First-principles data

Experiment gives Ag2 Ba1 Se4 Sn1 (orthorhombic, I222) a band gap of 1.42 eV. Within M06-SX, tetragonal Ag2 Ba1 Se4 Sn1 (I4̄2m) is found to have a computed band gap of 0.88 eV.
Within DFT (LDA), orthorhombic La1 Na1 O6 Zr2 (Pmn2₁) is found to have a computed band gap of 3.66 eV.
Within DFT-PBEsol, orthorhombic Al2 Cd1 Cu4 Te8 Zn1 (Amm2) (biaxially strained by -1% in the (001) plane) is found to have a computed band gap of 0.00 eV.
Within HSE12s, monoclinic Ag1 Ga1 O8 Se2 (C2/m) (+3.6% [001] uniaxial strain, lateral dimensions fixed) is found to have a computed band gap of 3.93 eV.
Within DFT-r2SCAN, monoclinic Ag2 Al1 Ba4 Zn1 (C2) is found to have a computed band gap of 0.00 eV.
Within optB86b-vdW, triclinic C₄₈H₂₀Cl₄ (P1̄) is found to have a computed band gap of 2.02 eV.
rhombohedral Se2 Sn4 Te3 Zn1 (R3m) (with the lattice vectors of Sn₄CdSe₂Te₃) was studied in DFT-PBEsol (remark: doubtful: the gap is so narrow that the bands may be crossed or inverted), where its computed band gap equals 0.04 eV.
Within DFT-r2SCAN, orthorhombic Cu1 Ni1 Ru1 (Imm2) (+0.8% [010] uniaxial strain) is found to have a computed band gap of 0.00 eV.
Within DFT-HSE06, monoclinic As4 Fe2 Mo1 Ti1 (Pm) (with the lattice vectors of CrMoFe₂As₄) is found to have a computed band gap of 0.00 eV.
orthorhombic Ba4 O8 Ru1 Ti1 (Cmmm) (-1% [010] uniaxial strain) was studied in DFT-r2SCAN, where its computed band gap equals 0.31 eV.
trigonal Ge1 O6 Ta1 Y1 (P312) (biaxially strained by -1% in the (0001) plane) was studied in mBJ, where its computed band gap equals 5.19 eV.
Within TPSS, orthorhombic Pb1 S4 Sn2 Zn1 (Pmm2) is found to have a computed band gap of 0.00 eV.